1. HfZrAg2 (space group Cmm2): DFT-r2SCAN atomic volume 20 A^3/atom
2. AgHg2AlS4 (space group I-42m): DFT-PBEsol Hill shear modulus 17.97 GPa, Hill-averaged Young's modulus 49.45 GPa, C11 82.79 GPa, C12 59.76 GPa, C13 59.05 GPa
3. KRuO3 (space group R-3m): rSCAN mean density of states in a window of roughly ±0.4 eV centred on E_F 0.375 states/eV per atom
4. Ga2AlBP4 (space group P3m1), Se substituting for P (next to 1 Al and 3 Ga), 1 in 16: DFT-PBEsol calculated widest band gap in the vicinity of the Fermi level 0.756 eV, calculated energy of the lowest unoccupied state relative to the highest occupied state 0.000 eV
5. Fe2NiGa(100) surface (space group I4/mmm), 3.5 Å film: DFT-HSE06 mean density of states in a window of roughly ±0.2 eV centred on E_F 0.336 states/eV per atom, near-E_F spin polarization -20.03 %, maximum site-projected spin moment 3.155 μB
6. HgZn4S4Se (space group R3m), Ga substituting for Hg, 1 in 4: DFT-PBEsol (remark: doubtful: the moment doesn't fit the electron count, so bands are partly filled on this k-mesh) calculated widest band gap in the vicinity of the Fermi level 0.919 eV, calculated energy of the lowest unoccupied state relative to the highest occupied state 0.000 eV
7. Zr2VTe6, neutral tellurium monovacancy (next to 1 V and 2 Zr) in a sheet, 27-atom cell, from the pure elements: MACE-MPA-0 (machine-learned potential) E_form 1.5 eV
8. Hf6GaP2 (space group P-62m), (10-10) surface, 6.2 Å film: DFT-PBEsol electron work function 3.9 eV
9. KGaPH (space group P3m1), substitutional arsenic on the phosphorus site, 25% As: DFT-HSE06 lattice constant a 3.959 Å, c-axis lattice parameter 6.051 Å, mean dopant-site bond length (CN = 3) 2.471 Å, volume change per atom 1.707 %
10. NbAu2 (space group P6/mmm), substitutional palladium on the gold site, 1 in 18: HSE12s mean density of states in a window of roughly ±0.4 eV centred on E_F 0.260 states/eV per atom
11. YHg3 (space group P63/mmc): TM mean density of states in a window of roughly ±0.4 eV centred on E_F 0.525 states/eV per atom
12. RhNbO4(001) surface (space group P2/c), 12.8 Å film: DFT-PBEsol calculated bandgap 0.2 eV
13. ErVO4(001) surface (space group I41/a), 8.3 Å film: PET-OMat-S (machine-learned potential) specific surface energy 0.6 J m-2
14. InGa5P6 (space group Pmm2), neutral phosphorus monovacancy (site 1 of 4), 24-atom cell: r2SCAN+D3(BJ) (remark: doubtful: the moment doesn't fit the electron count, so bands are partly filled on this k-mesh) calculated energy of the lowest unoccupied state relative to the highest occupied state 0.000 eV
15. La2Ir4ZnGe3 (space group P-4m2), neutral interstitial hydrogen atom, 30-atom cell: DFT-r2SCAN mean density of states in a window of roughly ±0.4 eV centred on E_F 0.489 states/eV per atom
16. RbKN4(010) surface (space group C2/m), 8.9 Å film: SOGGA electron work function 1.3 eV
17. InCrGaF6 (space group C2): r2SCAN+rVV10 maximum site-projected spin moment 3.333 μB
18. Ba4SiGe7 (space group R3): DFT-HSE06 calculated bandgap 0.5 eV
19. Sr2ZnAl3(010) surface (space group Cm), 11.7 Å film: vdW-DF-cx mean density of states in a window of roughly ±0.2 eV centred on E_F 0.612 states/eV per atom
20. HfTiSnS6 (space group R3), nanosheet, 2 layers: N12-SX electron effective mass m* 0.52 m_0
21. Mg3NiO4 (space group Cmmm): DFT-r2SCAN net spin moment 0.2 Bohr magnetons per atom
22. BaPdInSn2, film, in (100) orientation,, about 10 Å thick (on the ordered crystal's own axes), with Ga for the outermost In: DFT-r2SCAN calculated bandgap 0.0 eV
23. PdAgZn2 (space group Fm-3m): DFT-PBEsol heat of formation -0.3 eV atom⁻¹
24. IrPd5(11-20) surface (space group P-6m2), 5.5 Å film: DFT-r2SCAN mean density of states in a window of roughly ±0.2 eV centred on E_F 1.830 states/eV per atom
25. Ba3ScNb2O9 (space group P-3m1), substitutional lanthanum on the barium site (site 2 of 2), 1 in 6: PBEsol+DMFT largest screened d-shell local moment in the paramagnetic phase 0.314 μB, maximum equal-time d-shell moment 1.468 μB
26. MgCr6P4 (space group P-6m2): DFT-r2SCAN mean density of states in a window of roughly ±0.4 eV centred on E_F 0.675 states/eV per atom, near-E_F spin polarization 16.30 %, maximum site-projected spin moment 1.463 μB
27. Ga2Al2P3Sb (space group Pm), Zn substituting for Ga (next to 3 P and 1 Sb), 1 in 8: DFT-HSE06 (remark: doubtful: it includes the strain energy of another functional's geometry) substitutional energy 0.7 eV
28. MgLa2Y (space group I-4m2), (100) surface, 9.9 Å film: DFT-r2SCAN (remark: doubtful) average nearest-neighbor distance 3.404 Å, shortest interatomic distance 3.300 Å
29. theta-MnN (space group I4/mmm), Cd substituting for Mn, 1 in 16: DFT-r2SCAN mean density of states in a window of roughly ±0.4 eV centred on E_F 0.273 states/eV per atom, near-E_F spin polarization 3.46 %, total spin magnetic moment of the cell 4.59 μB, maximum site-projected spin moment 3.556 μB
30. InSbSnS(11-20) surface (space group R3m), 7.1 Å film: HLE16 calculated min. direct gap 0.926 eV
31. WMnPd14 (space group P4/mmm), neutral W-on-Pd antisite (site 4 of 5), 32-atom cell, from the pure elements: MACE-MPA-0 (machine-learned potential) E_form 0.0 eV
32. In4N3As (space group P3m1), neutral indium monovacancy (site 3 of 4), 32-atom cell, from the pure elements: DFT-PBEsol (remark: doubtful) E_form -0.2 eV